Computed values

Calculations on the band of the Ge-C stretch of CH3 bonded to Ge (one mode per cell) at the reacting site before the step CH3* + H* → CH4(g) (at two bonded surface atoms (Ge-CH3 and Ge-H)) on Si(110) covered with hydrogen except at the reacting site (1.3 nm² cell) with PBEsol yield an average length of the stretching bonds of 1.976 Å. With HSE06 ΔSCF on r2SCAN geometries, we obtain for the O atom (of those within 4 Å) whose 1s level changes most at interstitial H (charge -1) in amorphous In-Ga-Zn-O (In:Ga:Zn = 1:1:4) (remark: not checked against measurements; a learned potential made the glass; without the cell's charged background, about 0.2 eV higher per unit of positive charge; some sites include a lasting rearrangement of the glass; most sites probably have a lower form) an O 1s core-level shift (CLS) from the mean O 1s binding energy of the defect-free film, averaged over the 5 sites with 1 In and 3 Zn nearest neighbours of -0.52 eV. Calculations on an ordered monolayer of the phosphonic acid C11H26NO3P (R-PO(OH)2 → RPO3H* + H*, R = 11-aminoundecyl, H* on a surface anion) on bare wurtzite ZnO(10$\bar{1}$0) (3.98 molecules per nm², 2 per cell) with rev-vdW-DF2 (remark: this kind of calculation missed its lab check; such changes were mostly too negative; a proton has passed between the heads, so the equation gives their average form) yield a work function change upon coating (vacuum level shift, no band bending) of -0.87 eV. Calculations on Pd substituting for Zr at the cation-centred (111) coherent twin boundary in ZrN (Fm$\bar{3}$m) with RPBE on r2SCAN geometries (remark: not checked against measurements; the reference site may not be converged; a lower structure may be missing) yield an E$_{seg}$ at the site nearest the fault plane, negative for binding of 0.085 eV and an E$_{seg}$ at the near-fault site favoured by r2SCAN but not by this method, negative for binding of 0.149 eV. Calculations on an ordered monolayer of the carboxylic acid C12H24O3 (R-COOH → RCOO* + H*, R = 11-hydroxyundecyl, H* on a surface anion) on uncoated AlN(10$\bar{1}$0) substrate (4.32 molecules per nm², 2 per cell) with r2SCAN+rVV10 on rev-vdW-DF2 geometries (remark: not checked against measurements) yield a reaction energy per molecule relative to the uncoated surface and gas-phase molecules (negative = favorable) of -5.24 eV. Calculations on an In atom (bonded to 5 O; 3.97 Å from the defect) at interstitial H (charge -1; as a hydroxyl; nearest metals Zn at 2.4 Å, Zn at 2.4 Å, In at 2.6 Å, In at 2.7 Å and Ga at 3.1 Å) in amorphous In-Ga-Zn-O (In:Ga:Zn = 5:1:6) with r2SCAN (remark: not checked against measurements; a learned potential made the glass; it may ionize in a larger cell; metals trap two of the electrons, and in HSE06 such forms are almost never as stable as charge +1; without the cell's charged background, about 0.2 eV higher per unit of positive charge; with the core hole its sign may differ) yield an initial-state In 1s binding energy relative to the average for indium in the defect-free film of 0.38 eV and an initial-state chemical shift of the In 1s XPS binding energy from the same atom's defect-free value of -0.13 eV. Calculations on the reaction GeH3* → GeH2* + H* (decomposition of an adsorbed fragment; the group's H moves to a surface Ge atom that is three or more bonds from its site, and its Ge atom bonds to a surface Ge atom that is two bonds from its site) at the two atoms of one dimer (Ge-GeH3 and Ge-H) on otherwise clean Si(001)-(2×1) with all first-layer atoms being Ge (2.36 nm² cell) with transition-state theory on r2SCAN+rVV10 (remark: this method missed its lab check on barriers; a state with two lone dangling bonds may have a lower, spin-polarized form) yield a log10(k/s⁻¹) at 400 °C of 5.1, a log10(k/s⁻¹) at 600 °C of 6.7, a log10(k/s⁻¹) at 800 °C of 7.7 and a log10(k/s⁻¹) at 1000 °C of 8.4. Calculations on centrosymmetric orthorhombic (Pbcn) Hf$_{0.75}$Zr$_{0.25}$O$_{2}$ with Al dopants on 6.25% of the metal sites and dopant-compensating vacancies on 1.56% of the O sites (stress-free, one quasi-random Hf23Zr7Al2O63 cell) with r2SCAN (remark: not checked against measurements) yield a theoretical band gap (counting any defect levels) of 4.3 eV.